* Sn3O4 in P2_1/c, monoclinic, uniaxial [001] strain of -1%: r2SCAN+rVV10 maximum first-shell O–neighbour separation r_max 2.107 Å, average lateral strain 0.469 %
* Co4Ca2B4ON in Cmmm, orthorhombic, uniaxial [100] strain of +1.2%: DFT (r2SCAN) maximum first-shell O–neighbour separation r_max 1.561 Å, average lateral strain -0.246 %
* Ta2O5 in Pmmn, orthorhombic, -1.6% isotropic strain within the (100) plane: DFT (r2SCAN) maximum first-shell O–neighbour separation r_max 2.172 Å, out-of-plane strain normal to (100) 1.225 %
* thortveitite (Sc2Si2O7) in C2/m, monoclinic, -3% isotropic strain within the (100) plane: DFT (r2SCAN) maximum first-shell O–neighbour separation r_max 1.618 Å, out-of-plane strain normal to (100) 2.475 %
* KAuO2 in Cmcm, +0.75% biaxial strain in the (001) plane: DFT (r2SCAN) maximum first-shell O–neighbour separation r_max 2.011 Å, out-of-plane strain normal to (001) -0.198 %
* CaIrO3-type MgGeO3, +1% isotropic strain within the (100) plane: DFT (r2SCAN) maximum first-shell O–neighbour separation r_max 2.034 Å, out-of-plane strain normal to (100) -0.208 %
* Bi4O7 in P-1, +1% biaxial strain in the (001) plane: DFT (r2SCAN) maximum first-shell O–neighbour separation r_max 2.659 Å
* α-V2O5 in Pmmn, orthorhombic, -1.5% isotropic strain within the (100) plane: DFT (r2SCAN) maximum first-shell O–neighbour separation r_max 1.999 Å, out-of-plane strain normal to (100) 0.910 %
* Zn4Cd2MgO7 in Cm, monoclinic, -1% isotropic strain within the (001) plane: hybrid DFT (HSE06) (remark: doubtful: two programs disagree under PBEsol) maximum first-shell O–neighbour separation r_max 2.379 Å
* LiO in C2/m, -1.2% uniaxial strain along [010]: DFT (r2SCAN) maximum first-shell O–neighbour separation r_max 1.515 Å, average lateral strain 0.346 %
* Nb2BaO6 in C2/m, monoclinic, uniaxial [001] strain of -1.6%: hybrid DFT (HSE06) maximum first-shell O–neighbour separation r_max 2.182 Å, average lateral strain 0.282 %
* ZrO2 in Pca2_1, orthorhombic, -0.5% isotropic strain within the (010) plane: DFT (r2SCAN) maximum first-shell O–neighbour separation r_max 2.259 Å, out-of-plane strain normal to (010) 0.344 %
* HfCd2O4 in C2/m, monoclinic, +0.75% isotropic strain within the (001) plane: hybrid DFT (HSE06) maximum first-shell O–neighbour separation r_max 2.259 Å, out-of-plane strain normal to (001) -0.102 %
* SrO2 in C2/c, monoclinic, -0.75% isotropic strain within the (001) plane: DFT (r2SCAN) maximum first-shell O–neighbour separation r_max 1.502 Å, out-of-plane strain normal to (001) 0.608 %
* PtCuRu2O8 in Immm, orthorhombic, -0.5% isotropic strain within the (100) plane: DFT (r2SCAN) maximum first-shell O–neighbour separation r_max 2.025 Å, out-of-plane strain normal to (100) 0.433 %
* ScO2 in C2/m, monoclinic, uniaxial [100] strain of +1.5%: hybrid DFT (HSE06) maximum first-shell O–neighbour separation r_max 2.135 Å, average lateral strain -0.492 %
* Rb2Li2ThO4 in C2/m, +0.75% biaxial strain in the (010) plane: DFT (r2SCAN) maximum first-shell O–neighbour separation r_max 2.312 Å, out-of-plane strain normal to (010) -0.216 %
* Ca3CdO4 in Pmmm, -0.5% biaxial strain in the (001) plane: DFT (r2SCAN) maximum first-shell O–neighbour separation r_max 2.397 Å, out-of-plane strain normal to (001) 0.337 %
* Sn2PtCdO6 in Cmmm, orthorhombic, uniaxial [001] strain of +0.75%: DFT (r2SCAN) maximum first-shell O–neighbour separation r_max 2.352 Å, average lateral strain -0.182 %
* InWO4 in P2_1/c, monoclinic, uniaxial [100] strain of -1.2%: DFT (r2SCAN) maximum first-shell O–neighbour separation r_max 2.164 Å, average lateral strain 0.411 %
* GaInW2O8 in Imm2, orthorhombic: DFT (r2SCAN) maximum first-shell O–neighbour separation r_max 2.183 Å
* C2F6O3 in P-1, at 4.5 GPa: r2SCAN+D3(BJ) maximum first-shell O–neighbour separation r_max 1.424 Å, volumetric change -19.00 %
* BiPO4 in Cmcm, orthorhombic, at 4 gigapascals: DFT (r2SCAN) maximum first-shell O–neighbour separation r_max 1.544 Å, volumetric change -4.218 %
* In2O3 in Pbcn, -1.5% biaxial strain in the (010) plane: hybrid DFT (HSE06) maximum first-shell O–neighbour separation r_max 2.264 Å, out-of-plane strain normal to (010) 1.300 %
* GeO in Imm2, orthorhombic, at 2 gigapascals: r2SCAN+rVV10 maximum first-shell O–neighbour separation r_max 1.949 Å, volumetric change -12.40 %
* alpha-VBiPbO5, at 7.5 gigapascals: DFT (PBEsol) maximum first-shell O–neighbour separation r_max 2.149 Å, volumetric change -13.93 %
* CuBiO4 in Cmmm, orthorhombic, -1% isotropic strain within the (001) plane: DFT (r2SCAN) maximum first-shell O–neighbour separation r_max 2.327 Å, out-of-plane strain normal to (001) 0.843 %
* alpha-Bi2SeO5 in Aem2, orthorhombic, +0.8% isotropic strain within the (100) plane: r2SCAN+D3(BJ) maximum first-shell O–neighbour separation r_max 2.448 Å, out-of-plane strain normal to (100) -0.698 %
* BaAl2O4 in Ama2: DFT (r2SCAN) maximum first-shell O–neighbour separation r_max 1.756 Å
* W4Zn3CdO16 in P2, monoclinic, +2% biaxial strain parallel to (100), zero out-of-plane strain: DFT (r2SCAN) (remark: doubtful: two programs disagree under PBEsol) maximum first-shell O–neighbour separation r_max 2.218 Å
* Ca4OS3 in Pmn2_1, orthorhombic: hybrid DFT (HSE06) maximum first-shell O–neighbour separation r_max 2.337 Å
* WO3 in Pbcm, +0.75% uniaxial strain along [100]: hybrid DFT (HSE06) maximum first-shell O–neighbour separation r_max 1.886 Å